Computed values

Q: What does optB88-vdW//rev-vdW-DF2 give for CO-precovered Ru(0001) (9.8 CO per nm²) with adsorbed CH3OH (1.02 nm² cell) (remark: the same calculation in rev-vdW-DF2 missed its lab check on clean surfaces)?
A: The energy of adsorption (negative = exothermic) is -1.11 eV and the change in adsorbate binding energy from the clean surface (positive = weakened, negative = strengthened) is -0.33 eV.

Q: What does rev-vdW-DF2 give for H2O2* on Rh(111) with C5H5 preadsorbed at 1.9 nm⁻² (1.57 nm² cell) (remark: this method missed its lab check on clean surfaces)?
A: The energy of adsorption (negative = exothermic) is -0.72 eV.